non-crystalline SiO2 with 4.1 surface OH groups per square nanometer, reaction O-[C5H13O2Si]* + Hf(NEtMe)4 → O-Hf(NEtMe)3* + [C5H13O2Si]NEtMe (Hf(NEtMe)4 = tetrakis(ethylmethylamido)hafnium) at a full inhibitor layer of trimethoxy(propyl)silane (bound by Si(nPr)(OMe)3 + H* → SiC5H13O2* + CH4O; 2.8 per nm²), less one molecule per cell,, lateral cell area: 1.45 nm²
functional: r²SCAN+rVV10
remark: one patch of a glass that a learned potential made; the slab has a lower form
net Bader charge of the reacting O atom at the TS: -1.58 e
net Bader charge of the reacting Si atom at the TS: 3.14 e
net Bader charge of the reacting Hf atom at the TS: 2.48 e
net Bader charge of the reacting N atom at the TS: -1.47 e